Calculated properties

the reaction Ru(dmbd)* + O* → Ru(CH3C(CH)C(CH2)CH3)* + OH* on Ru(10-11), dmbd: 2,3-dimethylbutadiene; harmonic transition-state theory on optB88-vdW//rev-vdW-DF2 (remark: the same calculation in rev-vdW-DF2 missed its lab check on barriers); log10 of the forward rate coefficient in s⁻¹ per surface site at 200 °C, for unit coverages of the reactants -2.5; log10 of the forward rate coefficient in s⁻¹ per surface site at 300 °C, for unit coverages of the reactants 0.3; log10 of the forward rate coefficient in s⁻¹ per surface site at 400 °C, for unit coverages of the reactants 2.3; common logarithm of the rate constant of the back reaction in s⁻¹ per site, at 300 °C and unit coverages 2.8
the reaction CH3NCH* → CH3NC* + H* on Si/Ti-terminated C54-TiSi2(131) (axes a < b < c); harmonic transition-state theory on rev-vdW-DF2 (remark: this method missed its lab check on barriers); log10 of the forward rate coefficient in s⁻¹ at 200 °C 7.5; log10 of the forward rate coefficient in s⁻¹ at 300 °C 8.7; log10 of the forward rate coefficient in s⁻¹ at 400 °C 9.5; common logarithm of the rate constant of the back reaction in s⁻¹ per site, at 300 °C and unit coverages 10.3
bond scission of adsorbed CHCHCHCHCHCO that gives CCHCHCHCHCO* and H* on rhodium (111); harmonic transition-state theory on optB88-vdW//rev-vdW-DF2 (remark: the same calculation in rev-vdW-DF2 missed its lab check on barriers); log10 of the forward rate coefficient in s⁻¹ at 200 °C 9.9; log10 of the forward rate coefficient in s⁻¹ at 300 °C 10.5; log10 of the forward rate coefficient in s⁻¹ at 400 °C 10.9; common logarithm of the rate constant of the back reaction in s⁻¹ per site, at 300 °C and unit coverages 8.2
bond scission of adsorbed CCCH(O)O that gives CCCHO* and O* on molybdenum (321); harmonic transition-state theory on RPBE//rev-vdW-DF2; log10 of the forward rate coefficient in s⁻¹ at 200 °C 12.6; log10 of the forward rate coefficient in s⁻¹ at 300 °C 12.7; log10 of the forward rate coefficient in s⁻¹ at 400 °C 12.8; common logarithm of the rate constant of the back reaction in s⁻¹ per site, at 300 °C and unit coverages -2.2
CH$_2$CCHC(ads) → CH$_2$C(ads) + CHC(ads) on Ir(111); harmonic transition-state theory on optB88-vdW//rev-vdW-DF2 (remark: the same calculation in rev-vdW-DF2 missed its lab check on barriers); log10 of the forward rate coefficient in s⁻¹ at 200 °C -1.3; log10 of the forward rate coefficient in s⁻¹ at 300 °C 1.4; log10 of the forward rate coefficient in s⁻¹ at 400 °C 3.3; common logarithm of the rate constant of the back reaction in s⁻¹ per site, at 300 °C and unit coverages 2.9
the reaction HCl* + O* → OH* + Cl* on Co/Si-terminated CoSi2(110); harmonic transition-state theory on r2SCAN+rVV10//rev-vdW-DF2 (remark: the same calculation in rev-vdW-DF2 missed its lab check on barriers; a lower minimum lies just before the saddle); log10 of the forward rate coefficient in s⁻¹ per surface site at 200 °C, for unit coverages of the reactants 13.0; log10 of the forward rate coefficient in s⁻¹ per surface site at 300 °C, for unit coverages of the reactants 13.1; log10 of the forward rate coefficient in s⁻¹ per surface site at 400 °C, for unit coverages of the reactants 13.1
reaction Ti(CH3NCH2)(N(CH3)2)* → Ti(N(CH3)2)* + CH3NCH2* on Si-terminated TiSi(210) (axes b < c < a); harmonic transition-state theory on r2SCAN+rVV10//rev-vdW-DF2 (remark: the same calculation in rev-vdW-DF2 missed its lab check on barriers; the saddle has no imaginary mode on a rigid slab); log10 of the forward rate coefficient in s⁻¹ at 200 °C -2.2; log10 of the forward rate coefficient in s⁻¹ at 300 °C 0.4; log10 of the forward rate coefficient in s⁻¹ at 400 °C 2.3; common logarithm of the rate constant of the back reaction in s⁻¹ per site, at 300 °C and unit coverages 9.7
reaction Al(iPr-amd)(CH3)2* → Al(iPr-amd)(CH3)* + CH3* on Cu(111), iPr-amd: N,N'-diisopropylacetamidinate; harmonic transition-state theory on RPBE//rev-vdW-DF2 (remark: the reactant is unbound in this method, so this means little); log10 of the forward rate coefficient in s⁻¹ at 200 °C -4.8; log10 of the forward rate coefficient in s⁻¹ at 300 °C -2.1; log10 of the forward rate coefficient in s⁻¹ at 400 °C -0.2
reaction SiH2OC(CH3)(CHC(CH3)(O))* → SiHOC(CH3)(CHC(CH3)(O))* + H* on Ni/Si-terminated NiSi(010) (axes b < a < c); harmonic transition-state theory on optB88-vdW//rev-vdW-DF2 (remark: the same calculation in rev-vdW-DF2 missed its lab check on barriers); log10 of the forward rate coefficient in s⁻¹ at 200 °C 12.3; log10 of the forward rate coefficient in s⁻¹ at 300 °C 12.5; log10 of the forward rate coefficient in s⁻¹ at 400 °C 12.6; common logarithm of the rate constant of the back reaction in s⁻¹ per site, at 300 °C and unit coverages 10.7
H$_2$O(ads) → OH(ads) + H(ads) on tetragonal MoSi$_2$(110) (Mo/Si termination); harmonic transition-state theory on rev-vdW-DF2 (remark: this method missed its lab check on barriers); log10 of the forward rate coefficient in s⁻¹ at 200 °C 3.5; log10 of the forward rate coefficient in s⁻¹ at 300 °C 5.0; log10 of the forward rate coefficient in s⁻¹ at 400 °C 6.1; common logarithm of the rate constant of the back reaction in s⁻¹ per site, at 300 °C and unit coverages 1.6; log10 of the reaction probability per gas-surface collision at 300 °C -4.2
Ti(NH$_2$)F* dissociation into TiF* and NH$_2$* on the N/Ti-terminated TiN(100) surface; harmonic transition-state theory on optB88-vdW//rev-vdW-DF2 (remark: the same calculation in rev-vdW-DF2 missed its lab check on barriers; the saddle is mainly another motion than the bond's breaking); log10 of the forward rate coefficient in s⁻¹ at 200 °C -6.3; log10 of the forward rate coefficient in s⁻¹ at 300 °C -2.8; log10 of the forward rate coefficient in s⁻¹ at 400 °C -0.4; common logarithm of the rate constant of the back reaction in s⁻¹ per site, at 300 °C and unit coverages 12.7
dissociation of adsorbed Si$_2$Cl$_6$ into SiCl$_2$SiCl$_3$* and Cl* on Si-terminated TaSi$_2$(10$\bar{1}$2); harmonic transition-state theory on RPBE//rev-vdW-DF2 (remark: the reactant is unbound in this method, so this means little); log10 of the forward rate coefficient in s⁻¹ at 200 °C 4.4; log10 of the forward rate coefficient in s⁻¹ at 300 °C 5.7; log10 of the forward rate coefficient in s⁻¹ at 400 °C 6.7
the reaction COOH* → CO2* + H* on Si-terminated NiSi2(111); harmonic transition-state theory on rev-vdW-DF2 (remark: this method missed its lab check on barriers); log10 of the forward rate coefficient in s⁻¹ at 200 °C 4.6; log10 of the forward rate coefficient in s⁻¹ at 300 °C 5.8; log10 of the forward rate coefficient in s⁻¹ at 400 °C 6.6; common logarithm of the rate constant of the back reaction in s⁻¹ per site, at 300 °C and unit coverages 4.1
reaction NH* → H* + N* on Si-terminated ZrSi2(021) (axes c < a < b); harmonic transition-state theory on RPBE//rev-vdW-DF2; log10 of the forward rate coefficient in s⁻¹ at 200 °C -0.5; log10 of the forward rate coefficient in s⁻¹ at 300 °C 1.9; log10 of the forward rate coefficient in s⁻¹ at 400 °C 3.6; common logarithm of the rate constant of the back reaction in s⁻¹ per site, at 300 °C and unit coverages 2.0
Co(PF$_3$)$_2$(ads) → Co(PF$_3$)(ads) + PF$_3$(ads) on Co(0001); harmonic transition-state theory on rev-vdW-DF2 (remark: this method missed its lab check on barriers; a bond is so stretched that an adsorbate may be little more than its pieces; a ligand is bound by another atom than usual; the saddle is mainly another motion than the bond's breaking; further bonds break past the saddle); log10 of the forward rate coefficient in s⁻¹ at 200 °C 10.9; log10 of the forward rate coefficient in s⁻¹ at 300 °C 11.2; log10 of the forward rate coefficient in s⁻¹ at 400 °C 11.4; common logarithm of the rate constant of the back reaction in s⁻¹ per site, at 300 °C and unit coverages 10.0
the reaction CH3NCH* → CH2NCH* + H* on Si-terminated IrSi(011) (axes b < a < c); harmonic transition-state theory on RPBE//rev-vdW-DF2; log10 of the forward rate coefficient in s⁻¹ at 200 °C -2.5; log10 of the forward rate coefficient in s⁻¹ at 300 °C 0.0; log10 of the forward rate coefficient in s⁻¹ at 400 °C 1.8; common logarithm of the rate constant of the back reaction in s⁻¹ per site, at 300 °C and unit coverages 6.1
reaction Al(Cp)* → Al* + (Cp)* on Al/Ir-terminated IrAl(110); harmonic transition-state theory on RPBE//rev-vdW-DF2; log10 of the forward rate coefficient in s⁻¹ at 200 °C -6.0; log10 of the forward rate coefficient in s⁻¹ at 300 °C -2.9; log10 of the forward rate coefficient in s⁻¹ at 400 °C -0.7; common logarithm of the rate constant of the back reaction in s⁻¹ per site, at 300 °C and unit coverages 8.0; log10 of the reaction probability per gas-surface collision at 300 °C 0.0